First-principles data

interstitial oxygen near the interfaces of SiO2 on the polar basal faces of 4H-SiC, 5.0 Å from interface 2 on the amorphous SiO2 side, C face (000-1) of 4H-SiC, q = 0: 2 Si bonds, q = -2: 2 Si bonds by HISS (remark: one site in one model; shallow levels aren't counted; includes a wider rearrangement of the stack; the defect moves or rebonds away from this site; its depth differs with its charge) => stable charge with the Fermi level at the VBM of 4H-SiC 0.00 e, stable charge with the Fermi level at the CBM of 4H-SiC -2 e
O at an interstitial site near the interface between (0001)-oriented 4H-SiC and its Al2O3 overlayer, 0.4 Å into the amorphous Al2O3 from interface 2, the C face, (000-1), of 4H-SiC against Al2O3, bonded to 1 C + 2 Si at charge +2, bonded to 1 Al + 1 C at charge -2 by HISS (remark: one site in one model; shallow levels aren't counted; includes a wider rearrangement of the stack; involves a charge that breaks a bond of the interface's own; its depth differs with its charge) => stable charge with the Fermi level at the VBM of 4H-SiC 2 e, stable charge with the Fermi level at the CBM of 4H-SiC -2 e